Computed values

At the r2SCAN+SOC level, the (110) surface of La3AuZn2 (P4/mmm) (7.9 Å film) shows a work function of 3.1 eV.
At the PBEsol level, the (100) surface of SrNiGa3 (I4mm) (8.5 Å film) shows a work function of 3.8 eV.
According to PBEsol, the (100) surface of Pd7In (I4/mmm) (9.8 Å film) has a work function of 5.0 eV.
At the PBEsol level, the (110) surface of MgTaRuIr (F-43m) (11.0 Å film) shows a work function of 4.5 eV.
According to r2SCAN+rVV10, the Cr8V(100) surface (I4/mmm, tetragonal) (t_film = 8.5 Å) (remark: doubtful: a missing or small moment may come from starting with too little spin, or none) has a work function of 4.4 eV.
At the WC level, the (100) surface of V4Pd (Fmmm) (7.7 Å film) shows a work function of 3.6 eV.
At the r2SCAN level, the NiTi3(001) surface (Cmcm, orthorhombic) (t_film = 8.2 Å) shows a work function of 3.9 eV.
According to r2SCAN+rVV10, the InCoRhSc(110) surface (F-43m, cubic) (t_film = 8.8 Å) has a work function of 4.3 eV.
At the r2SCAN level, the (110) surface of SrMg2Y (P4/mmm) (8.4 Å film) shows a work function of 3.1 eV.
At the r2SCAN+SOC level, the ordered Hf2.5Ti0.5Rh2(110) surface (P4/mmm, tetragonal) (t_film = 9.2 Å) shows a work function of 4.0 eV.
At the PBEsol level, the (11-20) surface of CaScPt2Ga2 (P-3m1) (4.4 Å film) shows a work function of 4.0 eV.
At the r2SCAN level, the (110) surface of Sc2RhPd (P4/mmm) (6.8 Å film) shows a work function of 3.9 eV.
At the PBEsol level, the (100) surface of SrCuO2 (Cmcm) (8.9 Å film) shows a work function of 2.6 eV.
At the HSE06 level, the In5Ir2(001) surface (C2/c, monoclinic) (t_film = 11.4 Å) shows a work function of 4.0 eV.
According to HSE06, the CoTiSi4(11-20) surface (R-3m, rhombohedral) (t_film = 9.0 Å) has a work function of 4.5 eV.
According to LDA, the CaLi2Ge(110) surface (Fm-3m, cubic) (t_film = 11.6 Å) has a work function of 3.2 eV.
According to r2SCAN, the RbO2F2(010) surface (C2/m, monoclinic) (t_film = 4.4 Å) (remark: doubtful: the cells may differ in a second way, such as a distortion that only some of them made, so their differences needn't come from the stated change) has a work function of 5.9 eV.
At the vdW-DF-cx level, the InRuLa(10-10) surface (P-62m, hexagonal) (t_film = 6.4 Å) shows a work function of 2.3 eV.
At the PBEsol level, the OsCs2Cl5Br(100) surface (I4mm, tetragonal) (t_film = 10.9 Å) shows a work function of 5.2 eV.
At the optB88-vdW level, the Al3MnY3Ge2(10-10) surface (P-62m, hexagonal) (t_film = 6.0 Å) (remark: not the ground state) shows a work function of 3.0 eV.
At the r2SCAN level, a film with its surfaces parallel to the (110) planes of HgSb2 (approximately 10 Å thick) shows a work function of 4.4 eV.
At the HISS level, the Cu6Ag(100) surface (Immm, orthorhombic) (t_film = 3.9 Å) (remark: doubtful) shows a work function of 4.3 eV.
According to HISS, the Cu3Ag4(001) surface (C2/m, monoclinic) (t_film = 15.1 Å) has a work function of 4.0 eV.
According to r2SCAN, the (11-20) surface of Hf2ZrNbN4 (P-6m2) (6.2 Å film) has a work function of 4.0 eV.